First-principles data

In2ScGa3N6 (space group Cm) / rSCAN (remark: doubtful: it includes the strain energy of another functional's geometry) / alloy formation enthalpy from the Cm parent compounds InGa$_2$N$_3$ and InSc$_2$N$_3$ 23.28 meV/atom